- BiAuSe$_2$ (P3m1, trigonal), under 2 GPa: PBEsol relative volume variation -6.083 %